Crystal & Case & Functional & Remark & Result \\
\hline
Ti diffusion along the coincidence interface of Mo(110) with Ti-terminated TiN(111) & matched at 14:13 surface cells, rotated by 0.8°, TiN strained by 0.2% and -2.7% & r²SCAN & this method missed its lab check; an idealized interface & energy of the substitutional Ti above the most stable state of Ti there 0.00 eV; energy of the pair of substitutional Ti and a vacancy on Mo sites above the most stable state of Ti there 2.88 eV \\
diffusive transport of titanium in the bulk of ruthenium & - & rev-vdW-DF2 & the same calculation in r2SCAN missed its lab check & energy of the substitutional Ti above the most stable state of Ti there 0.00 eV; energy of the pair of substitutional Ti and a vacancy on Ru sites above the most stable state of Ti there 2.82 eV \\